Computed values

Calculations on Sc3Ta3AlGaN2 in Amm2 with RPBE (remark: doubtful: it includes the strain energy of another functional's geometry) yield a ΔEf of -0.77 eV per atom. Calculations on PtPdSi2 in Pmn2_1 with WC (remark: doubtful: it includes the strain energy of another functional's geometry) yield a ΔEf of -0.65 eV per atom. With r2SCAN+rVV10, we obtain for Y4TiNi3O12 in P-1 (remark: doubtful: it includes the strain energy of another functional's geometry) a ΔEf of -2.94 eV per atom. With r2SCAN meta-GGA, we obtain for PbCaH4 in Pmn2_1 a ΔEf of -0.10 eV per atom. With PET-OMat-S (machine-learned potential), we obtain for a sheet of 2H-MoTe2 in P63/mmc (1 layer) (remark: doubtful: it includes the strain energy of another functional's geometry) a ΔEf of -0.28 eV per atom. With r2SCAN meta-GGA, we obtain for TiTaSi4 in C2/m a ΔEf of -0.40 eV per atom. With DFT-LDA, we obtain for Ta2NbAl9 in C2/m a ΔEf of -0.37 eV per atom. Calculations on CsRbPdCl6 in F-43m with DFT (PBEsol) yield a ΔEf of -1.28 eV per atom. With optB86b-vdW, we obtain for TaTiNb2O8 in Pmmm (remark: doubtful: it includes the strain energy of another functional's geometry) a ΔEf of -2.83 eV per atom. With PBE+D3(BJ), we obtain for MgAl2H8 in P-3m1 a ΔEf of -0.01 eV per atom. Experimentally, it has a formation enthalpy of -0.0911 eV/atom. Calculations on a two-dimensional structure of ScGeBiTe4 in R3m (1 layer) with DFT-LDA yield a ΔEf of -0.47 eV per atom. Calculations on Na2TaNbO6 in R-3 with DFT (PBE) (remark: doubtful: it includes the strain energy of another functional's geometry) yield a ΔEf of -2.60 eV per atom. Calculations on AuCu2Sn3 in C2/m with PET-OMAD-S (machine-learned potential) yield a ΔEf of -0.11 eV per atom. With DFT (PBEsol), we obtain for FeMoSi2 in P21 a ΔEf of -0.44 eV per atom. Calculations on Ta3Mo5 in Im-3m with DFT-LDA yield a ΔEf of -0.16 eV per atom. Calculations on NbWS2Se2 in P-6m2 with DFT-LDA (remark: doubtful: it includes the strain energy of another functional's geometry) yield a ΔEf of -0.90 eV per atom.